Calculated properties

GaAs in F-43m, ordered alloy with Si on 1 of 8 Ga sites, neutral Ga7SiAs8 cell of symmetry F-43m, in tension along [111], other stresses relaxed | HSE06 on r2SCAN geometries (remark: not checked against measurements; earlier instabilities weren't tested) | tensile σ_ideal (estimated at r2SCAN ε_peak) 12.0 GPa